Computed values

Task: estimate the a collision-limit estimate on CCSD(T)//PBE0-D3(BJ) result for the gas-phase reaction Li(guan) → Li + guan (guan: N,N'-diisopropyl-2-dimethylamidoguanidinato) (remark: not checked against measurements; the program warned about an electronic state).
Answer: log10 of an upper bound on the high-pressure rate constant in s⁻¹ at 200 °C -25.6, log10 of an upper bound on the high-pressure rate constant in s⁻¹ at 300 °C -18.2 and log10 of an upper bound on the high-pressure rate constant in s⁻¹ at 400 °C -13.0

Q: What does a collision-limit estimate on PBE0-D3(BJ) give for the gas-phase reaction ReO3Me → ReO3 + Me (remark: not checked against measurements)?
A: The log10 of an upper bound on the high-pressure rate constant in s⁻¹ at 200 °C is -18.4, the log10 of an upper bound on the high-pressure rate constant in s⁻¹ at 300 °C is -11.9 and the log10 of an upper bound on the high-pressure rate constant in s⁻¹ at 400 °C is -7.4.

Task: estimate the a collision-limit estimate on PBE0-D3(BJ) result for the gas-phase reaction Hf(OMe)4(OH2) → Hf(OMe)4 + H2O (remark: not checked against measurements).
Answer: log10 of an upper bound on the high-pressure rate constant in s⁻¹ at 200 °C 12.5

Q: What does a collision-limit estimate on r2SCAN-D4//PBE0-D3(BJ) give for the gas-phase reaction PtCl2(PMe3)2 → PtCl2(PMe3) + PMe3 (remark: not checked against measurements)?
A: The log10 of an upper bound on the high-pressure rate constant in s⁻¹ at 200 °C is -3.2, the log10 of an upper bound on the high-pressure rate constant in s⁻¹ at 300 °C is 0.8 and the log10 of an upper bound on the high-pressure rate constant in s⁻¹ at 400 °C is 3.5.

Q: What does a collision-limit estimate on CCSD(T)//PBE0-D3(BJ) give for the gas-phase reaction InCl2(NH2) → InCl2 + NH2 (remark: not checked against measurements)?
A: The log10 of an upper bound on the high-pressure rate constant in s⁻¹ at 200 °C is -13.9, the log10 of an upper bound on the high-pressure rate constant in s⁻¹ at 300 °C is -8.4 and the log10 of an upper bound on the high-pressure rate constant in s⁻¹ at 400 °C is -4.5.

Task: estimate the a collision-limit estimate on PBE0-D3(BJ) result for the gas-phase reaction Pt(MeCp)Me3 → PtMe3 + MeCp (remark: not checked against measurements).
Answer: log10 of an upper bound on the high-pressure rate constant in s⁻¹ at 200 °C -11.0, log10 of an upper bound on the high-pressure rate constant in s⁻¹ at 300 °C -5.4 and log10 of an upper bound on the high-pressure rate constant in s⁻¹ at 400 °C -1.5

Q: What does a collision-limit estimate on PBE0-D3(BJ) give for the gas-phase reaction Ti(NEt2)(OMe)3 → Ti(OMe)3 + NEt2 (remark: not checked against measurements)?
A: The log10 of an upper bound on the high-pressure rate constant in s⁻¹ at 200 °C is -9.1, the log10 of an upper bound on the high-pressure rate constant in s⁻¹ at 300 °C is -3.8 and the log10 of an upper bound on the high-pressure rate constant in s⁻¹ at 400 °C is -0.1.

Task: estimate the a collision-limit estimate on ωB97M-V//PBE0-D3(BJ) result for the gas-phase reaction Ga(allyl) → Ga + allyl (remark: not checked against measurements).
Answer: log10 of an upper bound on the high-pressure rate constant in s⁻¹ at 200 °C -8.0, log10 of an upper bound on the high-pressure rate constant in s⁻¹ at 300 °C -3.8 and log10 of an upper bound on the high-pressure rate constant in s⁻¹ at 400 °C -0.8

Task: estimate the a collision-limit estimate on CCSD(T)//PBE0-D3(BJ) result for the gas-phase reaction GeH3(NHtBu) → GeH3 + NHtBu (remark: not checked against measurements).
Answer: log10 of an upper bound on the high-pressure rate constant in s⁻¹ at 200 °C -17.2, log10 of an upper bound on the high-pressure rate constant in s⁻¹ at 300 °C -11.0 and log10 of an upper bound on the high-pressure rate constant in s⁻¹ at 400 °C -6.5

Q: What does a collision-limit estimate on PBE0-D3(BJ) give for the gas-phase reaction Cd(NH2)2 → Cd(NH2) + NH2 (remark: not checked against measurements)?
A: The log10 of an upper bound on the high-pressure rate constant in s⁻¹ at 200 °C is -12.5, the log10 of an upper bound on the high-pressure rate constant in s⁻¹ at 300 °C is -7.2 and the log10 of an upper bound on the high-pressure rate constant in s⁻¹ at 400 °C is -3.6.

Task: estimate the a collision-limit estimate on PBE0-D3(BJ) result for the gas-phase reaction Y(NHtBu)3 → Y(NHtBu)2 + NHtBu (remark: not checked against measurements).
Answer: log10 of an upper bound on the high-pressure rate constant in s⁻¹ at 200 °C -19.7, log10 of an upper bound on the high-pressure rate constant in s⁻¹ at 300 °C -12.5 and log10 of an upper bound on the high-pressure rate constant in s⁻¹ at 400 °C -7.5

Task: estimate the a collision-limit estimate on r2SCAN-D4//PBE0-D3(BJ) result for the gas-phase reaction BCl2(OH) → BCl2 + OH (remark: not checked against measurements).
Answer: log10 of an upper bound on the high-pressure rate constant in s⁻¹ at 200 °C -46.8, log10 of an upper bound on the high-pressure rate constant in s⁻¹ at 300 °C -35.4 and log10 of an upper bound on the high-pressure rate constant in s⁻¹ at 400 °C -27.5

Q: What does a collision-limit estimate on ωB97M-V//PBE0-D3(BJ) give for the gas-phase reaction VCl3(SMe) → VCl3 + SMe (remark: not checked against measurements; unsure, as CCSD(T) disagrees)?
A: The log10 of an upper bound on the high-pressure rate constant in s⁻¹ at 200 °C is -2.8, the log10 of an upper bound on the high-pressure rate constant in s⁻¹ at 300 °C is 0.9 and the log10 of an upper bound on the high-pressure rate constant in s⁻¹ at 400 °C is 3.5.

Task: estimate the a collision-limit estimate on ωB97M-V//PBE0-D3(BJ) result for the gas-phase reaction SiMe3(SH) → SiMe3 + SH (remark: not checked against measurements).
Answer: log10 of an upper bound on the high-pressure rate constant in s⁻¹ at 200 °C -26.8, log10 of an upper bound on the high-pressure rate constant in s⁻¹ at 300 °C -19.1 and log10 of an upper bound on the high-pressure rate constant in s⁻¹ at 400 °C -13.7

Q: What does a collision-limit estimate on ωB97M(2)//PBE0-D3(BJ) give for the gas-phase reaction GeF4(OMe2) → GeF4 + Me2O (remark: not checked against measurements)?
A: The log10 of an upper bound on the high-pressure rate constant in s⁻¹ at 200 °C is 12.7.

Task: estimate the a collision-limit estimate on PBE0-D3(BJ) result for the gas-phase reaction ZnCl2(NMe3) → ZnCl2 + NMe3 (remark: not checked against measurements).
Answer: log10 of an upper bound on the high-pressure rate constant in s⁻¹ at 200 °C 6.0, log10 of an upper bound on the high-pressure rate constant in s⁻¹ at 300 °C 7.9 and log10 of an upper bound on the high-pressure rate constant in s⁻¹ at 400 °C 9.2

Task: estimate the a collision-limit estimate on PBE0-D3(BJ) result for the gas-phase reaction SiCl2(OiPr)2 → SiCl2(OiPr) + OiPr (remark: not checked against measurements).
Answer: log10 of an upper bound on the high-pressure rate constant in s⁻¹ at 200 °C -31.8, log10 of an upper bound on the high-pressure rate constant in s⁻¹ at 300 °C -22.6 and log10 of an upper bound on the high-pressure rate constant in s⁻¹ at 400 °C -16.1

Task: estimate the a collision-limit estimate on r2SCAN-D4//PBE0-D3(BJ) result for the gas-phase reaction Ir(C5Me5)(C2H4)2 → Ir(C5Me5)(C2H4) + C2H4 (remark: not checked against measurements).
Answer: log10 of an upper bound on the high-pressure rate constant in s⁻¹ at 200 °C -2.7, log10 of an upper bound on the high-pressure rate constant in s⁻¹ at 300 °C 1.1 and log10 of an upper bound on the high-pressure rate constant in s⁻¹ at 400 °C 3.7

Task: estimate the a collision-limit estimate on CCSD(T)//PBE0-D3(BJ) result for the gas-phase reaction MgCp(SMe) → MgCp + SMe (remark: not checked against measurements).
Answer: log10 of an upper bound on the high-pressure rate constant in s⁻¹ at 200 °C -17.7, log10 of an upper bound on the high-pressure rate constant in s⁻¹ at 300 °C -11.6 and log10 of an upper bound on the high-pressure rate constant in s⁻¹ at 400 °C -7.3

Task: estimate the a collision-limit estimate on ωB97M-V//PBE0-D3(BJ) result for the gas-phase reaction Cr(CO)5(NCMe) → Cr(CO)5 + MeCN (NCMe: acetonitrile) (remark: not checked against measurements).
Answer: log10 of an upper bound on the high-pressure rate constant in s⁻¹ at 200 °C 5.4, log10 of an upper bound on the high-pressure rate constant in s⁻¹ at 300 °C 7.7 and log10 of an upper bound on the high-pressure rate constant in s⁻¹ at 400 °C 9.3

Task: estimate the a collision-limit estimate on CCSD(T)//PBE0-D3(BJ) result for the gas-phase reaction RhCp(vtms)(CO) → RhCp(CO) + SiMe3(vinyl) (vtms: vinyltrimethylsilane) (remark: not checked against measurements; a ground state's spin is unsure).
Answer: log10 of an upper bound on the high-pressure rate constant in s⁻¹ at 200 °C -3.3, log10 of an upper bound on the high-pressure rate constant in s⁻¹ at 300 °C 0.9 and log10 of an upper bound on the high-pressure rate constant in s⁻¹ at 400 °C 3.8

Q: What does a collision-limit estimate on CCSD(T)//PBE0-D3(BJ) give for the gas-phase reaction Fe(cod)(CO)3 → Fe(CO)3 + cod (cod: 1,5-cyclooctadiene) (remark: not checked against measurements; a large T1 diagnostic)?
A: The log10 of an upper bound on the high-pressure rate constant in s⁻¹ at 200 °C is -9.0, the log10 of an upper bound on the high-pressure rate constant in s⁻¹ at 300 °C is -3.7 and the log10 of an upper bound on the high-pressure rate constant in s⁻¹ at 400 °C is 0.0.

Q: What does a collision-limit estimate on ωB97M-V//PBE0-D3(BJ) give for the gas-phase reaction [YMe3]2 → 2 YMe3 (remark: not checked against measurements)?
A: The log10 of an upper bound on the high-pressure rate constant in s⁻¹ at 200 °C is -4.7, the log10 of an upper bound on the high-pressure rate constant in s⁻¹ at 300 °C is -0.5 and the log10 of an upper bound on the high-pressure rate constant in s⁻¹ at 400 °C is 2.4.

Q: What does a collision-limit estimate on PBE0-D3(BJ) give for the gas-phase reaction PtCl2 → PtCl + Cl (remark: not checked against measurements; spin-orbit coupling is treated only roughly)?
A: The log10 of an upper bound on the high-pressure rate constant in s⁻¹ at 200 °C is -21.7, the log10 of an upper bound on the high-pressure rate constant in s⁻¹ at 300 °C is -14.9 and the log10 of an upper bound on the high-pressure rate constant in s⁻¹ at 400 °C is -10.2.